crystal & system & theory & remark & oxygen-17 quadrupolar coupling C_Q [MHz] \\
\hline
a-InGaZnO4 & O atom (bonded to 2 Ga and 1 Zn; 2.66 Å from the defect) at interstitial H (charge -1; as H on metal; nearest metals Zn at 1.6 Å, In at 2.0 Å, Zn at 2.5 Å, Zn at 2.5 Å and Ga at 3.0 Å) & HSE06 on r2SCAN geometries & such values missed their lab check; a learned potential made the glass; usually not the lowest form at this charge & 4.36 \\